Relaxed structures from a DFT study of O on C's site at the Si core of the 90° Shockley partial in SiC (F-43m)

They can include metastable forms and reference structures, such as a clean host or a free molecule. Learned potentials proposed many of the starting structures, and made any amorphous part.

The defect in the dipole's cell (C287OSi288), relaxed in r2SCAN:
576
Lattice="15.0888 -15.1411 0.0158 16.9147 15.1411 -0.0209 0 0 12.3218" pbc="T T T"
Si 17.459 -12.284 0.012
C 12.055 -10.417 0.011
Si 13.837 -9.779 0.01
C 8.441 -7.887 0.018
C 13.823 -7.886 0.008
Si 15.606 -7.253 0.007
Si 10.24 -7.244 0.006
C 15.643 -5.363 0.006
C 20.927 -5.379 0.005
Si 22.699 -4.783 0.021
Si 6.608 -4.688 0.015
Si 12.092 -4.724 0.004
Si 17.428 -4.732 0.003
C 22.753 -2.899 0.023
C 27.846 -2.914 0.007
C 6.549 -2.791 0.01
C 17.536 -2.843 0.001
Si 2.879 -2.196 0.012
Si 14.027 -2.205 0.005
C 2.618 -0.307 0.032
C 14.296 -0.31 0.001
Si 0.813 0.322 0.005
Si 6.044 0.368 0.016
C 16.271 2.213 -0.004
C 27.268 2.157 0.006
Si 18.076 2.844 -0.007
Si 29.045 2.83 -0.006
Si 12.848 2.942 -0.005
C 18.15 4.736 -0.001
C 23.547 4.681 0.029
C 12.859 4.778 0.001
Si 25.351 5.33 0.005
Si 14.636 5.389 0
Si 19.949 5.357 0.004
C 9.341 7.247 -0.005
C 14.634 7.261 0.004
C 19.966 7.255 0.002
Si 11.105 7.859 0.018
Si 16.403 7.893 -0.001
Si 21.758 7.89 0.008
C 11.082 9.719 0.046
C 16.364 9.778 -0.004
C 21.734 9.793 -0.002
Si 12.829 10.36 0.004
Si 18.13 10.411 -0.007
C 18.033 12.3 -0.014
Si 14.472 12.91 -0.018
Si 23.542 2.757 0.065
Si 24.523 -2.321 0.17
Si 10.766 -0.108 0.156
C 25.057 -0.499 0.606
Si 8.827 0.518 1.157
C 26.591 -0.492 1.316
C 8.464 2.337 1.444
C 13.054 -12.936 1.547
C 14.74 -10.407 1.55
C 20.032 -10.364 1.531
Si 16.506 -9.77 1.548
C 11.13 -7.893 1.549
C 16.491 -7.884 1.546
C 21.776 -7.878 1.536
Si 23.545 -7.289 1.549
Si 18.259 -7.248 1.544
C 18.291 -5.367 1.543
Si 20.064 -4.751 1.545
Si 9.355 -4.693 1.527
Si 14.765 -4.729 1.546
C 20.149 -2.868 1.539
C 9.393 -2.799 1.487
C 14.877 -2.836 1.549
Si 11.305 -2.178 1.505
Si 16.691 -2.204 1.541
C 22.171 -0.381 1.489
C 16.936 -0.316 1.525
Si 18.758 0.311 1.497
Si 30.175 0.312 1.512
C 3.263 2.23 1.534
C 13.606 2.228 1.517
C 18.954 2.2 1.527
Si 20.79 2.805 1.533
Si 4.981 2.908 1.517
Si 15.416 2.857 1.527
Si 10.186 2.95 1.542
C 15.491 4.742 1.539
C 20.842 4.708 1.542
C 26.243 4.664 1.54
C 10.229 4.784 1.523
Si 6.694 5.408 1.507
Si 11.993 5.394 1.548
Si 17.275 5.372 1.539
C 17.29 7.262 1.54
Si 13.75 7.88 1.547
Si 19.072 7.893 1.54
C 13.714 9.753 1.548
C 19.042 9.789 1.536
Si 15.465 10.399 1.536
Si 20.824 10.432 1.536
C 15.372 12.283 1.524
Si 17.112 12.931 1.524
C 16.889 14.822 1.519
Si 14.816 -12.295 1.551
Si 11.131 -9.806 1.553
Si 12.928 -7.257 1.551
Si 7.539 -7.239 1.56
C 12.964 -5.36 1.552
C 23.543 -5.443 1.558
C 7.539 -5.317 1.55
Si 25.292 -4.834 1.624
C 3.829 -2.811 1.556
Si 21.923 -2.271 1.553
Si 26.966 -2.327 1.554
Si 5.62 -2.146 1.565
C 5.336 -0.255 1.613
C 11.812 -0.335 1.64
Si 3.482 0.342 1.565
Si 13.503 0.324 1.558
Si 26.269 2.728 1.553
Si 22.651 5.327 1.568
C 11.989 7.249 1.555
C 22.662 7.246 1.551
C 25.264 -2.993 1.714
C 24.382 2.107 1.657
Si 23.919 0.233 1.869
C 9.104 -0.281 2.878
Si 8.599 -2.127 3.024
C 29.28 -0.336 3.011
Si 21.338 0.269 3.018
Si 27.403 0.266 2.964
C 11.022 2.234 3.023
Si 7.582 2.956 3.014
C 7.584 4.806 3.039
C 15.718 -12.927 3.09
Si 17.466 -12.286 3.093
C 12.051 -10.425 3.09
C 17.397 -10.402 3.088
Si 13.835 -9.783 3.089
Si 19.149 -9.758 3.082
C 8.44 -7.89 3.098
C 13.824 -7.891 3.089
C 19.132 -7.886 3.083
Si 15.606 -7.255 3.086
Si 20.893 -7.271 3.08
Si 10.238 -7.24 3.089
C 15.644 -5.366 3.085
C 20.903 -5.415 3.084
C 10.258 -5.325 3.081
Si 22.668 -4.843 3.091
Si 12.076 -4.716 3.093
Si 17.428 -4.734 3.083
Si 6.652 -4.643 3.093
C 22.676 -3.018 3.089
C 27.849 -2.901 3.102
C 12.153 -2.825 3.099
C 17.534 -2.846 3.08
C 6.642 -2.674 3.095
Si 2.871 -2.198 3.089
Si 14.01 -2.193 3.086
Si 19.322 -2.223 3.077
C 2.625 -0.307 3.089
C 14.305 -0.306 3.11
C 19.545 -0.334 3.055
Si 0.825 0.323 3.071
Si 10.882 0.333 3.077
Si 16.102 0.319 3.084
C 16.267 2.213 3.068
C 21.654 2.157 3.096
C 27.244 2.163 3.065
C 5.832 2.351 3.063
Si 18.078 2.842 3.068
Si 29.034 2.819 3.062
Si 12.789 2.86 3.075
C 12.847 4.74 3.08
C 18.155 4.736 3.076
C 23.543 4.679 3.129
Si 25.351 5.326 3.088
Si 9.344 5.399 3.071
Si 14.621 5.369 3.082
Si 19.954 5.358 3.082
C 14.629 7.249 3.084
C 9.342 7.25 3.076
C 19.974 7.264 3.08
Si 11.109 7.853 3.102
Si 16.398 7.886 3.08
Si 21.77 7.904 3.085
C 11.091 9.702 3.128
C 16.361 9.773 3.076
C 21.76 9.826 3.077
Si 12.828 10.362 3.094
Si 18.126 10.408 3.074
C 18.028 12.297 3.065
Si 14.467 12.918 3.056
Si 6.018 0.497 3.213
Si 23.53 2.758 3.186
Si 24.356 -2.346 3.267
C 23.844 -0.513 3.731
Si 8.115 0.5 4.242
C 22.304 -0.501 4.404
C 26.734 -0.38 4.548
C 8.443 2.317 4.541
C 13.041 -12.939 4.623
Si 14.811 -12.301 4.629
C 14.736 -10.411 4.63
C 20.033 -10.364 4.629
Si 11.15 -9.784 4.633
Si 16.504 -9.774 4.628
C 11.141 -7.881 4.628
C 16.489 -7.887 4.627
C 21.779 -7.879 4.619
Si 12.936 -7.252 4.628
Si 18.257 -7.253 4.623
Si 23.547 -7.283 4.634
Si 7.544 -7.234 4.638
C 12.973 -5.36 4.627
C 18.286 -5.374 4.624
C 23.545 -5.429 4.642
C 7.549 -5.304 4.635
Si 20.058 -4.765 4.622
Si 9.366 -4.668 4.624
Si 14.771 -4.729 4.625
C 20.135 -2.891 4.62
C 3.808 -2.832 4.625
C 14.881 -2.839 4.622
C 9.401 -2.737 4.626
Si 21.905 -2.327 4.611
Si 26.96 -2.27 4.632
Si 11.294 -2.163 4.649
Si 16.692 -2.203 4.619
Si 5.578 -2.149 4.629
C 16.939 -0.316 4.621
Si 3.422 0.334 4.646
Si 13.434 0.336 4.64
Si 18.739 0.315 4.602
Si 30.155 0.31 4.571
C 3.26 2.229 4.621
C 13.63 2.223 4.614
C 18.939 2.206 4.614
Si 15.418 2.849 4.614
Si 20.77 2.82 4.619
Si 26.339 2.807 4.638
Si 4.984 2.909 4.619
Si 10.194 2.9 4.586
C 15.491 4.737 4.619
C 20.836 4.72 4.627
C 26.279 4.709 4.623
C 10.22 4.765 4.601
Si 22.646 5.341 4.649
Si 6.699 5.403 4.593
Si 11.986 5.375 4.625
Si 17.274 5.367 4.618
C 11.988 7.238 4.636
C 17.288 7.257 4.619
C 22.663 7.258 4.631
Si 13.749 7.872 4.626
Si 19.07 7.888 4.62
C 13.717 9.744 4.627
C 19.037 9.781 4.614
Si 15.464 10.399 4.615
Si 20.816 10.421 4.615
C 15.371 12.288 4.602
Si 17.113 12.932 4.602
C 16.891 14.824 4.585
Si 25.301 -4.823 4.683
C 25.278 -2.973 4.739
C 5.168 -0.283 4.681
C 11.572 -0.268 4.693
C 24.555 2.141 4.742
Si 24.988 0.26 4.953
C 7.832 -0.283 5.96
Si 21.511 0.26 6.048
Si 8.325 -2.143 6.097
C 19.633 -0.336 6.102
C 29.362 -0.339 6.127
Si 27.568 0.265 6.082
C 21.684 2.159 6.137
C 5.88 2.256 6.144
C 11.071 2.344 6.148
Si 7.592 2.931 6.099
C 7.583 4.788 6.125
Si 9.346 5.388 6.142
C 18.032 12.3 6.147
Si 14.472 12.909 6.143
C 15.714 -12.927 6.171
Si 17.463 -12.285 6.173
C 12.056 -10.418 6.173
C 17.398 -10.398 6.169
Si 13.838 -9.78 6.172
Si 19.149 -9.742 6.162
C 8.442 -7.882 6.179
C 13.825 -7.887 6.17
C 19.138 -7.869 6.163
Si 15.607 -7.253 6.168
Si 20.906 -7.252 6.16
Si 10.242 -7.242 6.167
C 15.644 -5.362 6.167
C 20.928 -5.38 6.166
C 10.272 -5.329 6.155
Si 22.699 -4.785 6.181
Si 6.603 -4.696 6.174
Si 12.092 -4.716 6.165
Si 17.429 -4.732 6.164
C 22.753 -2.9 6.183
C 27.846 -2.915 6.168
C 6.526 -2.803 6.17
C 12.194 -2.822 6.164
C 17.536 -2.842 6.161
Si 2.877 -2.196 6.173
Si 14.03 -2.199 6.163
Si 19.334 -2.219 6.152
C 2.619 -0.308 6.194
C 14.291 -0.31 6.163
Si 0.814 0.322 6.166
Si 16.09 0.323 6.151
Si 6.056 0.359 6.177
C 16.271 2.214 6.157
C 27.268 2.158 6.167
Si 18.074 2.844 6.154
Si 23.541 2.758 6.226
Si 29.045 2.829 6.156
Si 12.823 2.9 6.157
C 18.151 4.735 6.16
C 23.547 4.683 6.19
C 12.867 4.766 6.163
Si 25.351 5.332 6.167
Si 14.63 5.381 6.161
Si 19.949 5.356 6.165
C 9.342 7.242 6.154
C 14.636 7.258 6.165
C 19.966 7.254 6.163
Si 11.105 7.856 6.178
Si 16.402 7.891 6.16
Si 21.757 7.888 6.168
C 11.082 9.717 6.207
C 16.364 9.777 6.157
C 21.731 9.79 6.159
Si 12.828 10.358 6.165
Si 18.129 10.411 6.154
Si 24.523 -2.321 6.33
Si 10.915 0.492 6.297
C 25.056 -0.499 6.767
Si 8.82 0.498 7.331
C 26.591 -0.492 7.477
C 9.411 -2.732 7.615
C 22.171 -0.381 7.649
C 8.453 2.317 7.629
C 13.055 -12.936 7.708
Si 14.817 -12.296 7.712
C 14.741 -10.408 7.71
C 20.034 -10.366 7.691
Si 11.132 -9.804 7.714
Si 16.507 -9.77 7.708
C 11.131 -7.889 7.71
C 16.492 -7.884 7.707
C 21.778 -7.882 7.697
Si 12.93 -7.254 7.711
Si 23.546 -7.29 7.706
Si 7.546 -7.231 7.722
Si 18.26 -7.248 7.704
C 12.967 -5.354 7.711
C 18.292 -5.367 7.704
C 23.543 -5.444 7.718
C 7.551 -5.298 7.711
Si 20.065 -4.751 7.705
Si 9.37 -4.663 7.675
Si 14.769 -4.727 7.708
C 20.149 -2.867 7.699
C 3.827 -2.812 7.718
C 14.877 -2.833 7.71
Si 21.923 -2.271 7.713
Si 26.966 -2.327 7.715
Si 11.339 -2.156 7.694
Si 16.692 -2.203 7.701
Si 5.614 -2.146 7.733
C 16.936 -0.314 7.686
Si 3.485 0.343 7.726
Si 13.501 0.326 7.723
Si 18.758 0.312 7.658
Si 30.175 0.312 7.672
C 3.268 2.229 7.696
C 13.642 2.223 7.702
C 18.952 2.201 7.69
Si 26.269 2.729 7.713
Si 20.79 2.806 7.695
Si 4.989 2.905 7.678
Si 15.421 2.853 7.7
Si 10.197 2.95 7.68
C 15.494 4.74 7.702
C 20.844 4.711 7.704
C 26.243 4.666 7.701
C 10.222 4.798 7.695
Si 22.653 5.33 7.729
Si 6.697 5.403 7.665
Si 11.991 5.387 7.699
Si 17.275 5.371 7.7
C 11.989 7.248 7.715
C 17.29 7.262 7.701
C 22.666 7.253 7.711
Si 13.749 7.878 7.706
Si 19.072 7.893 7.702
C 13.714 9.753 7.708
C 19.042 9.789 7.697
Si 15.465 10.398 7.697
Si 20.824 10.432 7.698
C 15.372 12.282 7.685
Si 17.112 12.931 7.685
C 16.889 14.822 7.68
Si 25.292 -4.834 7.784
C 5.344 -0.255 7.776
C 11.758 -0.295 7.751
C 24.382 2.108 7.817
C 25.264 -2.993 7.875
Si 23.919 0.234 8.029
C 9.1 -0.277 9.066
Si 27.403 0.266 9.124
C 17.397 -10.401 9.248
Si 13.835 -9.783 9.249
Si 19.149 -9.757 9.24
C 13.825 -7.89 9.248
C 19.132 -7.886 9.242
Si 15.607 -7.255 9.247
Si 20.894 -7.271 9.238
Si 10.239 -7.233 9.247
C 15.645 -5.365 9.246
C 20.904 -5.414 9.244
C 10.259 -5.309 9.235
Si 17.429 -4.733 9.244
C 22.676 -3.018 9.249
C 17.535 -2.846 9.24
Si 19.323 -2.222 9.237
Si 8.604 -2.116 9.191
C 2.626 -0.306 9.248
C 19.545 -0.334 9.216
C 29.28 -0.335 9.172
Si 0.825 0.323 9.232
Si 16.103 0.32 9.247
Si 21.339 0.269 9.179
C 11.018 2.243 9.24
C 16.269 2.214 9.244
C 27.244 2.163 9.226
C 5.834 2.356 9.235
Si 18.079 2.843 9.236
Si 29.034 2.819 9.222
Si 12.79 2.864 9.23
Si 7.586 2.95 9.175
C 12.847 4.743 9.241
C 18.156 4.737 9.239
C 7.583 4.804 9.203
Si 25.352 5.329 9.249
Si 9.339 5.41 9.222
Si 14.622 5.371 9.239
Si 19.956 5.36 9.243
C 14.629 7.25 9.244
C 9.34 7.257 9.241
C 19.976 7.265 9.241
Si 16.399 7.887 9.241
Si 21.772 7.906 9.247
C 16.361 9.773 9.237
C 21.763 9.829 9.238
Si 18.127 10.409 9.235
C 18.029 12.297 9.226
Si 14.467 12.919 9.217
C 15.718 -12.927 9.25
Si 17.467 -12.285 9.253
C 12.052 -10.424 9.251
C 8.442 -7.885 9.259
Si 22.668 -4.843 9.251
Si 12.079 -4.705 9.251
Si 6.656 -4.638 9.259
C 27.849 -2.9 9.263
C 12.161 -2.805 9.264
C 6.648 -2.67 9.255
Si 2.872 -2.198 9.252
Si 14.019 -2.19 9.256
C 14.304 -0.303 9.274
Si 10.876 0.342 9.254
C 21.655 2.157 9.257
Si 23.531 2.759 9.346
C 23.544 4.682 9.29
Si 11.108 7.855 9.258
C 11.091 9.704 9.289
Si 12.828 10.363 9.254
Si 24.356 -2.345 9.427
Si 6.018 0.502 9.38
C 23.844 -0.513 9.892
Si 8.11 0.508 10.421
C 22.304 -0.501 10.565
C 26.734 -0.379 10.709
Si 30.155 0.31 10.732
C 8.462 2.325 10.731
Si 10.175 2.946 10.71
C 16.891 14.825 10.745
C 13.04 -12.939 10.784
Si 14.81 -12.3 10.789
C 14.736 -10.411 10.79
C 20.03 -10.359 10.79
Si 11.15 -9.782 10.792
Si 16.504 -9.773 10.788
C 11.14 -7.878 10.786
C 16.489 -7.887 10.787
C 21.778 -7.876 10.78
Si 12.934 -7.251 10.786
Si 18.257 -7.252 10.783
Si 23.545 -7.278 10.796
Si 7.543 -7.233 10.801
C 12.971 -5.359 10.783
C 18.286 -5.374 10.785
C 23.545 -5.426 10.804
C 7.548 -5.306 10.797
Si 20.058 -4.765 10.783
Si 25.301 -4.822 10.843
Si 9.363 -4.672 10.786
Si 14.77 -4.728 10.787
C 20.135 -2.891 10.781
C 3.813 -2.829 10.787
C 9.402 -2.754 10.774
C 14.885 -2.839 10.785
Si 21.905 -2.327 10.771
Si 26.96 -2.27 10.792
Si 11.279 -2.154 10.843
Si 16.694 -2.204 10.781
Si 5.589 -2.147 10.798
C 5.165 -0.28 10.841
C 16.941 -0.317 10.782
C 11.628 -0.246 10.827
Si 3.421 0.334 10.807
Si 13.441 0.344 10.807
Si 18.74 0.315 10.764
C 3.257 2.23 10.783
C 13.597 2.234 10.796
C 18.943 2.206 10.777
Si 20.772 2.82 10.781
Si 26.339 2.808 10.799
Si 4.977 2.914 10.781
Si 15.415 2.856 10.786
C 15.49 4.741 10.781
C 20.837 4.72 10.788
C 26.279 4.709 10.783
C 10.219 4.779 10.768
Si 22.646 5.341 10.811
Si 6.695 5.407 10.751
Si 11.988 5.389 10.776
Si 17.276 5.37 10.779
C 11.988 7.245 10.796
C 17.289 7.259 10.78
C 22.662 7.257 10.792
Si 13.75 7.876 10.785
Si 19.072 7.889 10.781
C 13.717 9.746 10.787
C 19.038 9.782 10.775
Si 15.465 10.4 10.776
Si 20.819 10.424 10.777
C 15.371 12.288 10.763
Si 17.113 12.933 10.763
C 25.278 -2.972 10.9
C 24.556 2.141 10.902
Si 24.988 0.26 11.114
C 7.816 -0.254 12.132
Si 21.511 0.26 12.209
Si 27.568 0.265 12.242
C 15.711 -12.927 12.332
C 17.396 -10.397 12.33
Si 19.147 -9.74 12.323
C 19.137 -7.867 12.324
Si 20.904 -7.251 12.321
C 10.268 -5.337 12.318
C 12.211 -2.846 12.322
Si 19.334 -2.22 12.313
Si 8.386 -2.117 12.276
C 19.633 -0.337 12.263
C 29.362 -0.338 12.287
Si 16.092 0.32 12.312
C 21.686 2.158 12.298
C 5.871 2.265 12.305
O 11.074 2.588 12.288
Si 7.577 2.947 12.263
C 7.578 4.799 12.286
Si 9.338 5.399 12.306
